{"compound": "wurtzite GaN", "space_group": "P63mc", "system": "P on N's site next to a vacancy of N, charge +3, Cs symmetry", "method": "RPBE at r2SCAN's lattice", "mean distance from P to 4 Ga neighbours (for the defect's P) [Å]": 2.222}